First-principles data

crystal & case & functional & remark & mean O 1s binding energy shift in the initial-state approximation, relative to the same atoms without the defect [eV] \\
\hline
amorphous InGaZnO$_{4}$ with a low mass density of 5.53 g cm⁻³ & 12 O atoms (those within 4 Å of the defect) at an O vacancy holding one H (charge -1; as H on metal; the missing O was bonded to 2 In, 1 Ga and 1 Zn; nearest metals Zn at 1.6 Å, In at 2.0 Å, In at 2.7 Å, Ga at 3.3 Å and Zn at 3.4 Å) & r2SCAN & not checked against measurements; a learned potential made the glass; metals trap two of the electrons, and in HSE06 such forms are almost never as stable as charge +1; includes a lasting rearrangement of the glass; without the cell's charged background, about 0.2 eV higher per unit of positive charge & -0.12 \\